Computed values

An In atom (bonded to 5 O; 3.99 Å from the defect) at an O vacancy (charge 0; the missing O was bonded to 1 In, 1 Ga and 2 Zn; nearest metals In at 1.9 Å, Zn at 2.0 Å, Zn at 2.2 Å, Ga at 2.3 Å and Zn at 3.6 Å) in InGaZnO₄ (amorphous, low density, 5.53 g/cm³) was studied in HSE06 on r²SCAN geometries (remark: such values missed their lab check, which had only other elements; a learned potential made the glass), where its quadrupole coupling C_Q of ¹¹⁵In equals 94 MHz. Within r²SCAN+rVV10, O₃ on am-SiO₂ with a surface OH concentration of 4.1×10¹⁴ cm⁻² (undissociated, 0.69 molecules/nm²) (remark: one small patch, and a learned potential made the glass; the surface is metastable, as it has a lower form) is found to have a net Bader charge on the adsorbate of -0.01 e and a vacuum level shift on adsorption of 0.02 eV.